{"formula": "CSn9", "sg": "I-4, #82", "xc": "SevenNet-l3i5 (machine-learned potential)", "C44 [GPa]": 10.93, "νH": 0.402, "polycrystalline P-wave velocity [km/s]": 3.146, "polycrystalline shear wave velocity [km/s]": 1.273, "Debye temperature ΘD from the average sound velocity [K]": 136.4}
{"formula": "GeSi5", "sg": "I-4m2, #119", "case": "-0.75% biaxial strain in the (001) plane", "xc": "DFT (PBE)", "atomic volume [Å³ per atom]": 20.8}